Calculated properties

## CH3C(CH2)C(C)CH2(a) → CH2C(C)C(CH2)CH2(a) + H(a) on the Ru(10-15) facet
r²SCAN+rVV10//rev-vdW-DF2 results
remark: not checked against measurements
ΔE_r (each adsorbed species calculated separately): -0.15 eV

## SiH3⁺ formation by elimination of neutral Sn(SiH3)2 from gas-phase Sn(SiH3)3⁺
ωB97M-V//ωB97X-D3(BJ) results
remark: not checked against measurements
0 K dissociation energy: 3.20 eV

## reaction CN* → C* + N* on Si-terminated C54-TiSi2(111)
rev-vdW-DF2 results
remark: not checked against measurements; the surface itself rearranges
ΔE_r (each adsorbed species calculated separately): -1.22 eV

## clean NiAl(110), F atom (bonded to C; one of 2 alike) of intact adsorbed CF2, surface coverage 1.08 nm⁻²
RPBE ΔSCF on r²SCAN+rVV10 geometries results
remark: not checked against measurements; at best metastable, as a reacted form is lower
ΔE_B(F 1s) relative to C-bonded F in CF2 gas with the surface's pre-adsorption work function added: -3.97 eV

## gas-phase Rh(CO)⁺ production via e⁻ + Rh(CO)(PH3) → Rh(CO)⁺ + PH3 + 2e⁻
CCSD(T)//ωB97X-D3(BJ) results
remark: not checked against measurements
thermochemical threshold at 0 K: 9.32 eV

## Mg self-adatom on Mg(0001)
transition-state theory on PBEsol with r²SCAN+rVV10's prefactor results
remark: the same calculation in r2SCAN+rVV10 missed its lab check on barriers; only a scale, as the barrier is under 3 kT
Γ_hop per path in the easiest direction at 25 °C: 1.3e+12 s⁻¹
Γ_hop per path in the easiest direction at 100 °C: 1.4e+12 s⁻¹
Γ_hop per path in the easiest direction at 250 °C: 1.6e+12 s⁻¹
Γ_hop per path in the easiest direction at 400 °C: 1.7e+12 s⁻¹

## (001) SnF4, reaction Sn* + 4 F* + H(Me2amd)(g) → Sn vacancy + SnF3(Me2amd)(g) + HF(g) (Me2amd = N,N'-dimethylacetamidinate) at a top Sn atom (originally bonded to 6 F), periodic surface cell, 1.65 nm² in area
r²SCAN+rVV10 results
remark: this method missed its lab check on which materials etch
ΔE_overall per atom removed: 3.89 eV

## HF2⁻ attack on a Sc(OH)F(H2O)-OSc(OH)2(H2O) cluster representing Sc2O3 with Sc–O bond rupture in aqueous medium, 1 M etchant, 3 more waters treated explicitly, bond from the metal to the incoming group forms first
LC-ωPBE-D3(BJ)/SMD//B3LYP-D4 results
remark: this method missed its lab check; includes the metal's uptake of water; the metal may hold too few waters; forms with a further bridge, which can be much lower, were left out
relative Gibbs energy of the pre-reactive complex (25 °C, separated reactants as zero): -44.2 kJ/mol
G_rel of the 1st TS (forming Sc–F bond, 25 °C, zero at separated reactants): -38.5 kJ/mol
G_rel of the 1st intermediate (intact bond, new metal-bound group other than H2O, T = 25 °C, referenced to separated reactants): -105.2 kJ/mol
Gibbs energy at 25 °C of the second transition state, where the scandium–fluorine bond forms, referenced to infinitely separated reactants: -71.2 kJ/mol
G_rel of intermediate 2 after coordination of a new non-water ligand to the metal and before bond cleavage (25 °C, reference: separated reactants): -128.7 kJ/mol
relative Gibbs energy of TS3 (Sc-O scission, 25 °C, separated reactants = 0): -76.5 kJ/mol

## gaseous Nb(SiH3)F4⁻, doublet, anion of: tetrafluoro(silyl)niobium
ωB97X-D3(BJ) results
max. bond angle F-Nb-Si: 110 deg

## gas-phase reaction WCl5(OH) → WCl5 + OH
ωB97M(2)//PBE0-D3(BJ) results
remark: not checked against measurements; spin-orbit coupling is treated only roughly
bond dissociation enthalpy (BDE) at 298 K: 282.7 kJ/mol

## perovskite SrTiO3 supercell of 8 formula units with 1 Ti replaced by Zn and another 2 by Nb, most favorable arrangement found, cell and ions relaxed, space group P1, referred to pseudo-cubic axes a ≤ b ≤ c
PBEsol on r²SCAN+rVV10 geometries results
remark: this method missed its lab check; functionals give different space groups
optical dielectric constant along the a axis: 5.78
clamped-ion permittivity along the b axis: 5.79
optical dielectric constant along the c axis: 5.68

## amorphous In-Ga-Zn oxide (In:Ga:Zn = 2:1:2), O atom (bonded to 2 In and 1 Ga at 1.79 to 2.09 Å), defect-free, quenched sample 4
HSE06 on r²SCAN geometries results
remark: such values missed their lab check; a learned potential made the glass
¹⁷O quadrupolar coupling constant C_Q: 5.44 MHz

## InGaZnO4 (amorphous, low density, 4.75 g/cm³), O atom (bonded to 2 In and 1 Ga at 1.86 to 2.11 Å), defect-free, melt-quenched sample 3
r2SCAN meta-GGA results
remark: such values missed their lab check; a learned potential made the glass
¹⁷O quadrupolar coupling constant C_Q: 4.95 MHz
EFG tensor asymmetry: 0.12

## a-SiOCN (11 at.% H, Si40O40N18C10H14 supercell), reaction Si-C + H2O → Si-OH + H-C of one molecule with one Si-C bond, at one 1.88 Å bond picked as typical, with the attacked Si bonded to 2 O, 1 N and 1 C, and the leaving C to 4 Si at angles of 105°, 111° and 122° to the bond
PBE0-D3(BJ) on r²SCAN+rVV10 geometries results
remark: barely checked against measurements; the glass is a bond-switching model; probably about 0.2 eV too low, to judge by coupled cluster on molecules
transition-state energy relative to the gas-phase molecule and pristine glass: 1.62 eV
activation barrier ΔE‡ referenced to the molecule's most stable precursor state at the bond: 1.96 eV

## diamond-cubic Ge (Fd-3m), C on Ge's site next to N on Ge's site, at the measured lattice, charge -1, atom: C with 3 Ge at 1.94 Å, part of the defect
PBEsol ΔSCF on r²SCAN geometries results
remark: such values missed their lab check; one k-point can split like atoms by about 0.3 eV; less sure, as charge may have moved towards the hole
C 1s XPS chemical shift vs. C on the Ge site (q = 0): -1.61 eV

## the gas-phase dissociative ionization e⁻ + HMe-amd → CH3NHC(CH3)NCH2⁺ + H + 2 e⁻, parent molecule: N,N'-dimethylacetamidine
CCSD(T)//ωB97X-D3(BJ) results
thermochemical threshold at 0 K: 9.34 eV

## amorphous In-Ga-Zn oxide (In:Ga:Zn = 3:1:1), O atom (bonded to 3 In and 1 Zn; 3.04 Å from the defect) at an O vacancy (charge 0; the missing O was bonded to 2 In and 1 Zn; nearest metals In at 1.7 Å, Zn at 1.8 Å, In at 1.9 Å, In at 3.3 Å and Zn at 3.3 Å)
r2SCAN meta-GGA results
remark: such values missed their lab check; a learned potential made the glass; it may ionize in a larger cell; includes a lasting rearrangement of the glass
¹⁷O quadrupolar coupling constant C_Q: -1.91 MHz
EFG tensor asymmetry: 0.64

## hydrogenated amorphous silicon nitride (SiN:H) with 20% H (modelled as Si44N62H26), reaction Si-H + NH3 → Si-NH2 + H2 of one molecule with one Si-H bond, at one 1.48 Å bond picked for a low transition state, with the attacked Si bonded to H at 1.48, N at 1.72, N at 1.73 and N at 1.75 Å, and the leaving H to 1 Si, at the transition state
r²SCAN+rVV10 results
remark: the glass is a bond-switching model; the highest of 2 saddles
distance of the departing hydrogen atom from the attacked silicon atom: 1.96 angstrom
Si–N distance (attacked atom to the molecule's N): 1.88 angstrom
distance between the attacking molecule's nitrogen and the transferring hydrogen: 1.02 angstrom
H(leaving)–H(transferred) distance: 2.05 angstrom

## w-CoO(0001) with a bridging OH density of 5.7 × 10¹⁴ cm⁻² (Co native oxide model), reaction C2H3O2* + H2 → AcOH + H* at a full inhibitor layer of acetic acid (bound by AcOH + OH* → C2H3O2* + H2O; 5.7 per nm²), 1.40 nm² of surface per supercell
r²SCAN+rVV10 results
remark: this method missed its lab check on layers' densities and losses; a higher saddle may lie on the way; the saddle may be that of another motion; the top comes before the co-reactant splits
activation barrier from the adsorbed state: 0.89 eV
energy of the transition state with respect to the separated reactants: 0.81 eV

## reaction H3PO4 + Si(OH)3(OSiH3) → Si(OH)3(OP(O)(OH)2) + SiH3(OH) in aqueous solution, 1 M undissociated species in pure water, implicit solvent only
ωB97M-V/SMD//B3LYP-D4 results
remark: checked against only a few measurements
change in Gibbs energy on reaction at 25 °C: 12.1 kJ/mol
reaction energy (electronic, no ZPE or thermal corrections): 6.0 kJ/mol

## (41-52) twin grain boundary in WC-structured MoP
r2SCAN meta-GGA results
remark: not checked against measurements
γ_GB: 1.899 J m-2
excess volume per unit area: 0.34 angstrom

## isolated slab with 6 metal-atom layers built from bulk antipolar Pbca Hf0.5Zr0.5O2 in the (100) orientation, indexed on a 10.0 × 5.2 × 5.1 Å cell, Hf and Zr in alternate planes, in-plane lattice relaxed, with areas as cut, bare
r²SCAN+rVV10 results
remark: not checked against measurements
separation of cation layers 1 and 2 (layer 1 outermost, mean of the two faces): 2.255 angstrom
separation of cation layers 2 and 3 (layer 1 outermost, mean of the two faces): 2.700 angstrom
separation of cation layers 3 and 4 (layer 1 outermost, mean of the two faces): 2.303 angstrom

## N_O + F near the interface of amorphous Al2O3 on amorphous InGaZnO4, within non-crystalline InGaZnO4, 0.2 Å from interface no. 1
HSE06 hybrid DFT results
remark: one site in one model
total spin magnetization in charge state -1: 1 μ_B
maximum on-site spin moment from Hirshfeld partitioning, on N, charge state -1: 0.73 μ_B

## adsorbate-free Mo (110) facet, N atom (in C4H12N2Sn; bonded to 2 C and Sn, and to Mo of the surface) of reacted Sn(NMe2)4 (split into C4H12N2Sn (on Mo) and 2 × C2H6N (on Mo)), surface coverage 0.89 nm⁻²
PBEsol ΔSCF on r²SCAN+rVV10 geometries results
remark: not checked against measurements; other products may be lower
N 1s BE shift vs. N bonded to 2 C and Sn in Sn(NMe2)4(g) (WF of adsorbate-free surface added): -0.20 eV

## 1T-hafnium disulfide, W_Hf center
r²SCAN+rVV10 with HSE06 band edges results
most positive stable charge state: 2 e
lowest stable charge state: -1 e

## the gas-phase dissociation RuCp(allyl)(CO)⁺ → RuCp(CO)⁺ + allyl
ωB97M-V//ωB97X-D3(BJ) results
remark: not checked against measurements
0 K dissociation energy: 2.80 eV

## amorphous mixed oxide of indium, gallium and zinc in the atomic proportions 1:4:1, O atom (bonded to 1 In, 1 Ga and 1 Zn at 1.84 to 2.01 Å), defect-free, melt-quenched sample 1
HSE06 on r²SCAN geometries results
remark: such values missed their lab check; a learned potential made the glass
¹⁷O quadrupolar coupling constant C_Q: 5.61 MHz

## gas-phase reaction BiCl2(OEt) → BiCl2 + OEt
a collision-limit estimate on r²SCAN-D4//PBE0-D3(BJ) results
remark: not checked against measurements
log10 of an upper bound on the high-pressure rate constant in s⁻¹ at 200 °C: -6.8
log10 of an upper bound on the high-pressure rate constant in s⁻¹ at 300 °C: -2.2
log10 of an upper bound on the high-pressure rate constant in s⁻¹ at 400 °C: 1.1

## O_i defect in amorphous In-Ga-Zn oxide, cation ratio In:Ga:Zn = 1:3:6, where at net charge 0 the defect is a peroxide dumbbell, its two O ends bound to Zn at 1.92/1.95/2.24 Å and 1.98/2.10 Å respectively
HISS results
remark: a learned potential made the glass; not checked against measurements, and a related check on crystals missed; one site in one model; includes a lasting rearrangement of the glass
(0/−2) thermodynamic transition level below the conduction band edge: 1.40 eV
(0/−2) thermodynamic transition level above the valence band edge: 2.37 eV

## gaseous W(OMe)2, name: dimethoxotungsten
ωB97X-D3(BJ) results
remark: a ground state's spin is unsure
charge on the W atom from Hirshfeld population analysis (HPA): 0.18 e
Hirshfeld q(OMe) per ligand: -0.09 e
Hirshfeld spin population ρ_spin(W): 2.02
Hirshfeld α − β electron population on each methoxo ligand: -0.01

## amorphous mixed oxide of indium, gallium and zinc in the atomic proportions 1:1:2, O atom (bonded to 2 In and 1 Zn; to 2 In and 2 Zn without the defect; 3.64 Å from the defect) at an O vacancy (charge +2; the missing O was bonded to 2 Ga and 1 Zn; nearest metals Ga at 1.7 Å, Zn at 1.9 Å, Ga at 1.9 Å, Zn at 3.3 Å and In at 3.3 Å)
HSE06 on r²SCAN geometries results
remark: such values missed their lab check; a learned potential made the glass; the structure isn't a minimum in HSE06; includes a lasting rearrangement of the glass
¹⁷O quadrupolar coupling constant C_Q: 4.09 MHz

## Co2Si-type dinickel germanide, at the r2SCAN equilibrium geometry, lattice constants ordered b < a < c
r2SCAN meta-GGA results
areal ballistic conductance for transport normal to the (111) plane: 0.630 ×10¹⁵ S/m²